We ran HSEsol on the (101) facet of In4AuRh in P4/mmm, No. 123 (14.8 Å thick layer) (remark: doubtful) and found that its DOS near E_F (about ±0.2 eV) is 0.394 states/eV per atom. We ran HSE06 on the (001) facet of In2Ba4O in I4_1/amd, No. 141 (22.8 Å thick layer) and found that its DOS near E_F (about ±0.2 eV) is 0.654 states/eV per atom. We ran LDA on a slab cut parallel to the (100) plane of Pt2CoZr (~8 Å thick ({110} of the parent tetragonal lattice)) and found that its DOS near E_F (about ±0.2 eV) is 0.994 states/eV per atom, its spin polarization ratio near the Fermi energy is -38.24 % and its maximum local spin moment is 1.623 μB. We ran HSE06 on the (010) facet of CuNi3 in C2/m, No. 12 (6.2 Å thick layer) (remark: doubtful: the run may have ended in a false, metastable or unconverged electronic or spin state) and found that its DOS near E_F (about ±0.2 eV) is 0.229 states/eV per atom, its spin polarization ratio near the Fermi energy is -11.84 % and its maximum local spin moment is 1.079 μB. We ran MGGAC on the (100) facet of VTi2C3 in I4/mmm, No. 139 (6.0 Å thick layer) and found that its DOS near E_F (about ±0.2 eV) is 0.523 states/eV per atom. We ran PBEsol on Al2Pt5Mg in I4/mmm, No. 139 and found that its DOS near E_F (about ±0.2 eV) is 0.323 states/eV per atom, its Voigt–Reuss–Hill shear modulus is 79.71 GPa, its Young's modulus (Voigt–Reuss–Hill average) is 211.2 GPa, its stiffness matrix element C11 is 284.6 GPa, its stiffness matrix element C12 is 148.8 GPa and its stiffness matrix element C13 is 168.7 GPa. When a (10-10) film of MgCu3Zn2 (about 11 Å thick, with Pt for the outermost Cu) is calculated with HSE06, the DOS near E_F (about ±0.2 eV) is 0.252 states/eV per atom. We ran mBEEF on a slab cut parallel to the (11-20) plane of ZnAgPdBa (film thickness ~9 Å) and found that its DOS near E_F (about ±0.2 eV) is 0.347 states/eV per atom. We ran rev-vdW-DF2 on the (11-20) facet of SnGaTi4 in P-6m2, No. 187 (6.9 Å thick layer) and found that its DOS near E_F (about ±0.2 eV) is 1.254 states/eV per atom. When the (10-10) facet of RhYMg in P-62m, No. 189 (12.5 Å thick layer) is calculated with r2SCAN+SOC, the DOS near E_F (about ±0.2 eV) is 0.424 states/eV per atom. We ran HSE12 on a slab cut parallel to the (100) plane of SnHfSc (~8 Å thick ({110} of the parent tetragonal lattice)) and found that its DOS near E_F (about ±0.2 eV) is 0.659 states/eV per atom. When ScZr2P in Cmcm is calculated with r2SCAN+SOC, the DOS near E_F (about ±0.2 eV) is 0.929 states/eV per atom.